{"compound": "Ge1 Li2 S4 Sn1", "space_group": "I-42m", "method": "DFT-LDA", "heat of formation [eV/atom]": -0.87}
{"compound": "Mg1 Pb2 S4 Sn1", "space_group": "P2/m", "method": "DFT (PBEsol)", "heat of formation [eV/atom]": -0.72}
{"compound": "Sc2GaAl3", "space_group": "R-3m", "method": "BEEF-vdW", "heat of formation [eV/atom]": -0.50}
{"compound": "FrAgCuPo2", "space_group": "I-4m2", "method": "PET-MAD-S 1.6 (machine-learned potential)", "remark": "doubtful: it relaxed to a cell whose proportions differ from the given one's by over 8%", "heat of formation [eV/atom]": -0.29}
{"compound": "Ca2 F2 Se1", "space_group": "I4/mmm", "method": "HSE06 hybrid DFT", "heat of formation [eV/atom]": -3.26}
{"compound": "Au1 Cu1 Pt2", "space_group": "P4mm", "method": "HSE06 hybrid DFT", "remark": "doubtful: it includes the strain energy of another functional's geometry", "heat of formation [eV/atom]": -0.08}
{"compound": "Hg1 Ti2", "space_group": "I4/mmm", "method": "HSE06 hybrid DFT", "heat of formation [eV/atom]": -0.12}
{"compound": "N6 Nb1 Ta3 Ti2", "space_group": "R3", "method": "PET-OMat-S (machine-learned potential)", "heat of formation [eV/atom]": -1.13}
{"compound": "Cu2 La1 Mg2", "space_group": "I4/mmm", "method": "r2SCAN meta-GGA", "heat of formation [eV/atom]": -0.13}
{"compound": "Cd5 Mg1 S4 Se1 Te1", "space_group": "Cm", "method": "HSE06 hybrid DFT", "heat of formation [eV/atom]": -0.84}
{"compound": "Ge1 Pb4 Te5", "space_group": "Immm", "method": "HSE06 hybrid DFT", "heat of formation [eV/atom]": -0.36}
{"compound": "Li2 Mg1 Sb2 Zn1", "space_group": "P-4m2", "method": "DFT (PBEsol)", "heat of formation [eV/atom]": -0.44}